Simulation summary

SnGeSSe3 [#156], P replacing Se (P(Se)) (site 3 of 3), on 1 of 12 sublattice sites
functional: PBE+D3
remark: doubtful: it relaxed to a cell whose proportions differ from the given one's by over 8%
total magnetization of the cell: 0.000 μB
maximum spin magnetic moment on a single atom: 0.000 μB

Al4CO4 [Cmc21], F substituting for O (site 3 of 3), 1 in 16
functional: DFT (PBEsol)
cell parameter a: 5.804 Å
lattice parameter b: 8.526 Å
lattice parameter c: 9.178 Å
avg. dopant–NN distance (3 neighbors): 2.014 Å
lattice volume change on a per-atom basis: 1.056 %

Ti4HgPbC2 [#187], neutral vacant Ti site (Va(Ti)) (site 1 of 2), pure-element reservoirs, 32-atom supercell
functional: MACE-MPA-0 (machine-learned potential)
formation energy E_f: 3.47 eV

(010) hafnium zirconate surface [#11], slab thickness = 5.4 Å
functional: hybrid DFT (HSE06)
remark: doubtful: the cell's symmetry or starting geometry may have kept it from a lower structure
theoretical VBM–CBM gap: 4.36 eV

boron nitride, film, in (110) orientation,, slab thickness of about 8 Å
functional: LAK
electron affinity χ: 3.53 eV

InGa3AlAs5 [#8], neutral Al antisite on the Ga site (Al(Ga)) (site 2 of 3), pure-element reservoirs, 30-atom supercell
functional: PET-OMat-S (machine-learned potential)
formation energy E_f: -0.29 eV

dibismuth tritelluride [#166], nanosheet, 3-layer-thick film
functional: HSE06@PBE
electron affinity χ: 4.29 eV
experiment: Bi2Te3 (R-3m): electron affinity = 5.2 eV

BeLa3PS4 [P-43m], Al substituting for Be, 1 in 4
functional: DFT (PBEsol)
ΔE_sub: 0.79 eV